Computed values

When the Au-Sn compound AuSn (Pm3̄m) is calculated with MACE-MPA-0 (machine-learned potential), the energy per atom referenced to the P63/mmc structure is 123.7 meV atom⁻¹.
We ran rigid-ion Morse (force field) on rock-salt barium monoxide and found that its energy per atom referenced to the P63/mmc structure is -68.76 meV atom⁻¹.